Calculated properties

crystal  space group  system  method  remark  result
CoIrSi4  #166  Ir-site Au, on 1 of 4 sublattice sites  r2SCAN+rVV10  -  density of states within about 0.4 eV of the Fermi energy 0.257 states/eV per atom
ScKCs2H6  #225  -  PBE  -  ε(0) 11
TaNbC  P3m1  neutral C vacancy, 27-atom cell, from the pure elements  PBE  -  E_f 2.9 eV
Hf3ZrO8  I-42m  Si substituting for Hf (site 2 of 2), 16.7% Si  PBEsol  -  lattice parameter along the a axis 4.994 Å; lattice parameter c 10.37 Å; average distance from the dopant site to its 4 nearest neighbors 1.689 Å; change in average atomic volume -0.824 %
ordered Hg0.25Mg0.75S0.5Se0.5(11-20)  #156  8.3-Å-thick slab  r2SCAN+D3(BJ)  -  IP 6.3 eV
TaPbS2  P63/mmc  neutral Ta interstitial, 32-atom cell, from the pure elements  PBE  doubtful: it includes the strain energy of another functional's geometry  E_f 3.0 eV
C2Si(11-20)  #156  8.8-Å-thick slab  PW91  doubtful: the gap is so narrow that the bands may be crossed or inverted  calculated energy band gap 0.1 eV
NbTl6AsSe8  #215  -  LAK  -  m_h* (harmonic average over directions) 1.143 m_0